First-principles data

amorphous InGaZnO4 (cooled at 3 K/ps), In atom (bonded to 6 O; 3.90 Å from the defect) at an O vacancy holding one H (charge +1; as H on metal; the missing O was bonded to 1 In, 1 Ga and 2 Zn; nearest metals Zn at 1.7 Å, Zn at 1.8 Å, Ga at 2.1 Å, In at 3.0 Å and Zn at 3.2 Å) by r2SCAN (remark: not checked against measurements; a learned potential made the glass; includes a lasting rearrangement of the glass; without the cell's charged background, about 0.2 eV higher per unit of positive charge; with the core hole its sign may differ) → initial-state contribution to the In 1s binding energy shift from the average over In atoms in the defect-free film -0.13 eV, initial-state indium 1s core-electron binding energy minus that of the same atom without the defect -0.22 eV